Calculated properties

formula & space group & theory & Brillouin figure (n⁷p²/ρv)_max [10⁻⁹ m² s/kg] & pressure derivative of the average refractive index (dn/dP) [10⁻³ per GPa] & maximum stress-optic coefficient [per TPa] & maximum acousto-optical figure of merit n⁶p²/(ρv³) for longitudinal sound waves [10⁻¹⁵ s³/kg] \\
\hline
LiGeBr$_3$ & Pna2$_1$ & r2SCAN+rVV10 & 2824.3 & 68.76 & 58.49 & 208.7 \\